Computed values

ZrTi2Al5 (I4/mmm) by r2SCAN => lattice constant a 4.000 Å, lattice constant c 16.61 Å
Ti2Nb3N5 (110) (I4/mmm), 4.3 Å thick film by BEEF-vdW => density of states within about 0.2 eV of the Fermi level 0.644 states/eV per atom
VCrRuGa (110) (F-43m), 8.4 Å thick film by WC (remark: doubtful) => net magnetic moment 0.55 μB per atom
Ti2GeO6 (001) (P42/mnm), 17.6 Å thick film by HISS => electron affinity 3.70 eV
Cs5CuO2Te (P4/mmm), neutral vacant Cu site, cell size N_atoms = 36 by r2SCAN (remark: doubtful) => net spin moment of the cell 1 μB
Hf5NbB4 (P4/m) by HISS => calculated band gap 0.00 eV
CoGa5 (I4/mcm), Al-on-Ga substitution (2-fold site), 1 in every 20 substituted by LDA (remark: doubtful: it includes the strain energy of another functional's geometry) => substitution energy -0.26 eV
Gd2BiO2 (I4/mmm), Ce substituting for Gd, 25% Ce by r2SCAN => density of states within about 0.4 eV of the Fermi level 0.291 states/eV per atom, net spin moment of the cell 21.71 μB, largest spin moment on one atom 6.851 μB